Calculated properties

AuPbSb (#186), 197Au nuclear gamma resonance (NGR) spectrum
functional: r2SCAN+rVV10
Au quadrupole splitting: 3.06 mm/s
gold electric field gradient (Vzz): 28.8 ×10²¹ V/m²
asymmetry parameter of the electric field gradient at Au: 0.00

Ta5VIr2 (P-4m2), 193Ir Mössbauer spectrum
functional: r²SCAN
Ir quadrupole splitting: 0.79 mm/s
iridium electric field gradient (Vzz): 5.09 ×10²¹ V/m²
asymmetry parameter of the electric field gradient at Ir: 0.11

AuIn6Bi2 (#10), 197Au nuclear gamma resonance (NGR) spectrum
functional: r2SCAN+rVV10
Au quadrupole splitting: -0.19 mm/s
gold electric field gradient (Vzz): -1.65 ×10²¹ V/m²
asymmetry parameter of the electric field gradient at Au: 0.81

Mg4CuAu2 (#166), 197Au nuclear gamma resonance (NGR) spectrum
functional: r²SCAN
Au quadrupole splitting: 0.16 mm/s
gold electric field gradient (Vzz): 1.50 ×10²¹ V/m²
asymmetry parameter of the electric field gradient at Au: 0.00